Computed values

r²SCAN run on TaW2C3 [P-6m2] finished: density of states within about 0.2 eV of the Fermi level = 0.329 states/eV per atom